With PET-OMAD-S (machine-learned potential), we obtain for HfW$_{2}$Si$_{6}$ (#21) an E$_{form}$ of -0.44 eV atom⁻¹.

With PET-OMAD-S (machine-learned potential), we obtain for SrB6 (Pm-3m) (-1.6% uniaxial strain along [110]) a lowest zone-center optical phonon frequency (negative if imaginary) of 191.1 cm^-1.

Calculations on Au$_{4}$InSb (#216) with PBEsol yield a volume of 20.2 Å3/atom.

With PBEsol, we obtain for Zn₃SSeTe (Imm2, no. 44) an E$_{form}$ of -0.59 eV atom⁻¹.

With MACE-MPA-0 (machine-learned potential), we obtain for LiH2AlCO5 (Imma) a lowest zone-center optical phonon frequency (negative if imaginary) of -128.7 cm^-1.

Calculations on Ti$_{4}$VCN$_{4}$ (#71) (+1.6% biaxial strain in the (001) plane) with PBE yield a density of electronic states g(E) within roughly 0.2 eV on either side of the Fermi level of 0.506 states/eV per atom.

With PBE, we obtain for NdYFe$_{2}$Al$_{2}$ (#38) a volume of 18.8 Å3/atom.

With PBE, we obtain for CsInPb$_{2}$F$_{6}$ (#146) a bulk elastic modulus of 20 GPa.

Calculations on TiNbVN$_{3}$ (#156) with PW91 yield a density of electronic states g(E) within roughly 0.2 eV on either side of the Fermi level of 0.446 states/eV per atom.

Calculations on Sb$_{2}$PCl (#156) (at 6 GPa) with PW91 yield a density of electronic states g(E) within roughly 0.4 eV on either side of the Fermi level of 0.317 states/eV per atom.

Calculations on La$_{2}$RuAlO$_{6}$ (#123) with PBE yield an E$_{form}$ of -2.60 eV atom⁻¹.

With LAK, we obtain for Sr$_{2}$TiMnO$_{6}$ (#123) (remark: not the ground state) a total magnetic moment per atom of 0.30 μB/atom.

With PBE, we obtain for a two-dimensional (2D) nanosheet of ZrTiS$_{2}$Se$_{2}$ (+1% uniaxial strain in its plane, at right angles to a shortest lattice vector) an energy difference ΔE with respect to the unstrained lattice of 0.822 meV/atom and a σ$_{2D}$ (uniaxial, tensile positive) of 0.699 N/m.

With rVV10, we obtain for Hf2ZrVSe8 (P-3m1) a total magnetic moment per atom of 0.09 μB/atom.

Calculations on ZrTaSi$_{2}$ (#25) with PBE yield a density of electronic states g(E) within roughly 0.2 eV on either side of the Fermi level of 0.535 states/eV per atom.

With SCAN, we obtain for AuTe₂I (Pmma) (uniaxial [010] strain of -2.4%) (remark: doubtful) a density of electronic states g(E) within roughly 0.2 eV on either side of the Fermi level of 0.069 states/eV per atom.